Crystal  System  Theory  Remark  Distance from the film's outermost cations to the electrode's first plane [Å]  Buckling of the electrode's first plane [Å]  Bader charge of the nearer half of the electrode [e/nm²]  Mean Bader charge of the film's outermost N [e]  Greatest height of the film's N beyond its outermost cations [Å]
parallel-plate capacitor of wurtzite-type Al0.67Sc0.33N(0001) with both W(110) plates grounded  8 cation planes thick, ordered alloy with zigzag chains of the rarer cation, bcc W strained to fit the film, abrupt single-domain model, with 1 N added for each outermost cation at its top interface, polarized away from the top interface, at the interface that the polarization points away from  r²SCAN+rVV10  not checked against measurements; an electrode reconstructed  3.51  1.64  15.29  -1.60  4.77